Q: What does r2SCAN+rVV10 give for triclinic RuTeCl (space group No. 2)?
A: The a is 3.795 Å, the b-axis length is 6.148 Å, the c is 6.633 Å, the D_calc is 6.630 g/cm^3 and the mean nearest-neighbor separation is 2.460 Å.

Q: What does PET-OMat-S (machine-learned potential) give for orthorhombic Fe3CoPt4Ni4 (space group No. 25) ([001], [100] shear strain component = +3.6%)?
A: The E_strain is 6.466 meV atom⁻¹ and the τ_shear is 4.492 GPa.

Q: What does r2SCAN+rVV10 give for orthorhombic MoPd5 (space group No. 65)?
A: The N(E) within ~0.2 eV of EF is 0.798 states/eV per atom.

Q: What does r2SCAN meta-GGA give for orthorhombic SrPd2AsP3 (space group No. 44) (under biaxial strain of +1.6% in the (010) plane)?
A: The a is 5.777 Å, the b-axis length is 6.928 Å, the c is 7.236 Å, the D_calc is 5.370 g/cm^3, the mean nearest-neighbor separation is 2.422 Å and the shortest As nearest-neighbour distance is 2.302 Å.